Computed values

According to B2GP-PLYP-D3(BJ)//ωB97X-D3(BJ), the reaction SnF3Cl(g) + e⁻ → SnF3(g) + Cl⁻(g) (remark: not checked against measurements) has a thermochemical threshold E_th(0 K) of 0.00 eV.
At the ωB97M-V//ωB97X-D3(BJ) level, the gas-phase dissociative ionization e⁻ + Ni(MeCp)F → NiF + MeCp⁺ + 2 e⁻ (remark: not checked against measurements; a ground state's spin is unsure) shows a thermochemical threshold E_th(0 K) of 11.49 eV.
According to B2GP-PLYP-D3(BJ)//ωB97X-D3(BJ), the gas-phase dissociative electron attachment e⁻ + SbOBr2 → SbOBr + Br⁻ (remark: not checked against measurements) has a thermochemical threshold E_th(0 K) of -2.26 eV.
At the r2SCAN-D4//ωB97X-D3(BJ) level, the gas-phase dissociative ionization e⁻ + Mo(CF3)Cl5 → MoCl5 + CF3⁺ + 2 e⁻ (remark: not checked against measurements) shows a thermochemical threshold E_th(0 K) of 9.63 eV.
At the ωB97M-V//ωB97X-D3(BJ) level, the gas-phase DEA channel AlH(NH3) + e⁻ → AlH⁻ + NH3 (remark: not checked against measurements) shows a thermochemical threshold E_th(0 K) of 0.43 eV.
According to PBE0-D3(BJ)//ωB97X-D3(BJ), the gas-phase ion-pair formation e⁻ + NEt2 → NEt⁺ (rearranged) + C2H5⁻ + e⁻ (parent molecule: diethylaminyl radical) (remark: not checked against measurements) has a thermochemical threshold E_th(0 K) of 10.36 eV.
At the B2GP-PLYP-D3(BJ)//ωB97X-D3(BJ) level, the Br-loss channel forming POBr2⁻ in DEA to gaseous POBr3 (remark: not checked against measurements) shows a thermochemical threshold E_th(0 K) of -0.97 eV.
At the r2SCAN-D4//ωB97X-D3(BJ) level, the gas-phase dissociative electron attachment e⁻ + chd → C6H7⁻ (SMILES [CH]1C=CC=CC1) + H (parent molecule: 1,3-cyclohexadiene) (remark: not checked against measurements) shows a thermochemical threshold E_th(0 K) of 2.52 eV.
At the r2SCAN-D4//ωB97X-D3(BJ) level, the gas-phase ion-pair formation e⁻ + HfI3 → HfI2⁺ + I⁻ + e⁻ (remark: not checked against measurements) shows a thermochemical threshold E_th(0 K) of 7.96 eV.
According to r2SCAN-D4//ωB97X-D3(BJ), the gas-phase dissociative ionization e⁻ + Cu(acac)(N2) → Cu(N2)⁺ + acac + 2 e⁻ (acac: acetylacetonato) (remark: not checked against measurements) has a thermochemical threshold E_th(0 K) of 11.54 eV.
According to B2GP-PLYP-D3(BJ)//ωB97X-D3(BJ), the F-loss channel forming TiF2⁻ in DEA to gaseous TiF3 (remark: not checked against measurements) has a thermochemical threshold E_th(0 K) of 5.32 eV.
According to r2SCAN-D4//ωB97X-D3(BJ), dissociative electron ionisation of an isolated Hf(O)H2 molecule giving neutral HfH2, O⁺ and 2 outgoing electrons (remark: not checked against measurements) has a thermochemical threshold E_th(0 K) of 21.70 eV.
According to ωB97M-V//ωB97X-D3(BJ), the reaction CF3CF2CH3(g) + e⁻ → CF3CF2CH2(g) + H⁻(g) (parent molecule: 1,1,1,2,2-pentafluoropropane) (remark: not checked against measurements) has a thermochemical threshold E_th(0 K) of 3.71 eV.
At the PBE0-D3(BJ)//ωB97X-D3(BJ) level, the gas-phase dissociative ionization e⁻ + AlCl3(SMe2) → AlCl3⁺ + Me2S + 2 e⁻ (remark: not checked against measurements) shows a thermochemical threshold E_th(0 K) of 12.53 eV.
At the CCSD(T)//ωB97X-D3(BJ) level, the gas-phase dissociative ionization e⁻ + Ga(SiH3)2 → Ga(SiH3) + SiH3⁺ + 2 e⁻ (remark: not checked against measurements) shows a thermochemical threshold E_th(0 K) of 9.50 eV.
At the PBE0-D3(BJ)//ωB97X-D3(BJ) level, the gas-phase dissociative ionization e⁻ + SiF3(OSiMe3) → SiF2(OSiMe3) + F⁺ + 2 e⁻ (remark: not checked against measurements) shows a thermochemical threshold E_th(0 K) of 24.22 eV.
At the B2GP-PLYP-D3(BJ)//ωB97X-D3(BJ) level, the gas-phase dissociative ionization e⁻ + SiF4(NHMe2) → SiF4 + HNMe2⁺ + 2 e⁻ (remark: not checked against measurements) shows a thermochemical threshold E_th(0 K) of 8.68 eV.
According to PBE0-D3(BJ)//ωB97X-D3(BJ), the gas-phase dissociative electron attachment e⁻ + SiMe(OH)2 → Si(OH)2 + CH3⁻ (remark: not checked against measurements) has a thermochemical threshold E_th(0 K) of 1.93 eV.
At the r2SCAN-D4//ωB97X-D3(BJ) level, the gas-phase dissociative electron attachment e⁻ + Hf(CH2Ph)Cl3 → Hf(CH2Ph)Cl2 + Cl⁻ (remark: not checked against measurements) shows a thermochemical threshold E_th(0 K) of 1.46 eV.
At the PBE0-D3(BJ)//ωB97X-D3(BJ) level, the gas-phase ion-pair formation e⁻ + RuCp(allyl) → Ru(allyl)⁺ + Cp⁻ + e⁻ (remark: not checked against measurements) shows a thermochemical threshold E_th(0 K) of 9.04 eV.
According to ωB97M-V//ωB97X-D3(BJ), the gas-phase dissociative electron attachment e⁻ + ZnH(OiPr) → Zn(OiPr) + H⁻ (remark: not checked against measurements) has a thermochemical threshold E_th(0 K) of 2.71 eV.
According to PBE0-D3(BJ)//ωB97X-D3(BJ), the gas-phase dissociative electron attachment e⁻ + B(GeH3)Cl2 → B(GeH3)Cl⁻ + Cl (remark: not checked against measurements; a ground state's spin is unsure) has a thermochemical threshold E_th(0 K) of 4.09 eV.
At the B2GP-PLYP-D3(BJ)//ωB97X-D3(BJ) level, the gas-phase ion-pair dissociation e⁻ + C2F5CH=CH2 → CF3CFCHCH2⁺ + F⁻ + e⁻ (parent molecule: 3,3,4,4,4-pentafluoro-1-butene) (remark: not checked against measurements) shows a thermochemical threshold E_th(0 K) of 9.41 eV.
At the CCSD(T)//ωB97X-D3(BJ) level, the gas-phase dissociative electron attachment e⁻ + ZnMe(NCO) → Zn(NCO) + CH3⁻ (remark: not checked against measurements) shows a thermochemical threshold E_th(0 K) of 3.36 eV.